Simulation summary

[optB86b-vdW on r²SCAN geometries] WC (P-6m2), Na on W's site (remark: not checked against measurements; may not be converged with the cell's size): solution energy of Na relative to bulk Na and bulk W = 6.39 eV
[LAK on r²SCAN geometries] a-In-Zn-O (cation ratio In:Zn = 1:3), In atom (bonded to 5 O; 3.63 Å from the defect) at interstitial H (charge -1; as a hydroxyl; nearest metals Zn at 2.0 Å, Zn at 2.2 Å, Zn at 2.6 Å, In at 2.6 Å and Zn at 2.7 Å) (remark: such values missed their lab check, which had only other elements; a learned potential made the glass; it may ionize in a larger cell; metals trap two of the electrons, and in HSE06 such forms are almost never as stable as charge +1): ¹¹⁵In nuclear quadrupole coupling constant (C_Q) = 239 MHz